Simulation summary

rhombohedral Hf₂PSe₂ (0001) surface [R3̄m]
functional: r2SCAN+rVV10
vacuum work function: 5.26 eV